Computed values

At the revPBE+D3(BJ) level, a sheet of AlBP2 (remark: doubtful: the cell and its end members may not have kept one structure) shows an energy of mixing from BP and AlP as such sheets of 203.8 meV/atom.
At the PBEsol level, a sheet of Al3BP4 (remark: doubtful: the cell and its end members may not have kept one structure) shows an energy of mixing from BP and AlP as such sheets of 133.4 meV/atom.